r2SCAN with HSE06 band edges run on ordered Ba0.5Ca0.5O in Pnma, no. 62, manganese replacing calcium, optimal growth conditions for forming the defect finished: formation energy with Fermi level at valence band top (charge 0) = 0.21 eV
r²SCAN run on Fe14RuIr in Cmmm finished: quadrupole coupling size (Ir) = 45.2 MHz, highest NQR line (Ir) = 24.7 MHz
r2SCAN + spin-orbit coupling run on Ni5Co5Y2 in Pmmm, no. 47 finished: magnetic anisotropy constant = 1.54 MJ/m³, magnetic anisotropy energy = 0.17 meV per magnetic atom, magnetic anisotropy field = 5.2 T, magnetic hardness parameter = 1.85, bound on the energy product = 113 kJ/m³
HSE06 + spin-orbit coupling run on Ga2Mg2Se5 in P-3m1, no. 164 finished: undoped conductivity over relaxation time (a, 600 K) = 2.9e-05 ×10¹⁸ per Ω m s, undoped conductivity over relaxation time (c, 600 K) = 1.2e-05 ×10¹⁸ per Ω m s
r²SCAN run on ordered Sc0.125Al0.875N in Cm, no. 8 (remark: signs depend on the cell's orientation) finished: second-harmonic coefficient (d11) = -0.45 pm/V
r²SCAN run on Al2PtBa in R-3m, no. 166 finished: daylight through a 10 nm film = 48 %
r²SCAN run on Al2Os in I4/mmm, no. 139, 189Os Mössbauer parameters finished: quadrupole coupling (Os) = -23.06 mm/s, field gradient Vzz (Os) = -32.4 ×10²¹ V/m², field gradient's asymmetry (Os) = 0.00
HSE06 run on Ir3ErB2 in P6/mmm, no. 191 finished: undoped Seebeck coefficient with scattering by density of states (300 K) = -7 μV/K, undoped Seebeck coefficient with scattering by density of states (600 K) = -11 μV/K, undoped Seebeck coefficient with scattering by density of states (900 K) = -14 μV/K